Calculated properties

- TeOSe (P21/m), Sb substituting for Se, 1 in 8: DSH theoretical gap between filled and empty levels 0.863 eV, net spin moment of the cell 1 μB, largest spin moment on one atom 0.408 μB
- GaAlInAs2Sb (P1, no. 1): PBEsol (remark: doubtful: it relaxed to a cell whose proportions differ from the given one's by over 8%) Vickers hardness (empirical estimate) 4.834 GPa, longitudinal speed of sound in a polycrystal 4.482 km/s, transverse speed of sound in a polycrystal 2.513 km/s, elastic Debye temperature 279.7 K
- Al2CaO4(010) surface (P21/m, no. 11), 3.8 Å thick layer: LDA electron affinity 1.68 eV
- RuPtNi3Al3 (Amm2): r2SCAN density of states within about 0.4 eV of the Fermi level 0.578 states/eV per atom
- RhCs4O4(100) surface (I4/m, no. 87), 17.2 Å thick layer: WC (remark: not the ground state) ionization potential 1.14 eV
- YSr2SbO6(11-20) surface (R-3, no. 148), 11.7 Å thick layer: r2SCAN electron affinity 2.93 eV
- RhNiF6(10-10) surface (R-3, no. 148), 4.3 Å thick layer: r2SCAN surface energy 0.81 J/m²
- AgYLaCa(110) surface (P4mm, no. 99), 12.8 Å thick layer: r2SCAN density of states within about 0.2 eV of the Fermi level 1.075 states/eV per atom
- Ru2Ba3O7 (I4/mmm, no. 139): r2SCAN+D3(BJ) (remark: doubtful: it includes the strain energy of another functional's geometry) formation energy -2.23 eV per atom
- VSe2, neutral Va(Se) center in a sheet, 36-atom simulation cell, V-rich chemical potentials: optPBE-vdW (remark: doubtful: it includes the strain energy of another functional's geometry) formation energy 0.82 eV
- Ga2In2P3As (Cm, no. 8), Si(In) center (next to 1 As and 3 P), 12.5% Si doping: HSE06 theoretical widest gap near the Fermi level 1.198 eV, theoretical gap between filled and empty levels 0.000 eV
- Zn3Cd2Mg3O8 (P3m1, no. 156), neutral v(Zn) center (site 2 of 3), 48-atom simulation cell: r2SCAN mean outward shift of the defect site's first shell of neighbours 0.382 Å, largest shift of a host atom 0.448 Å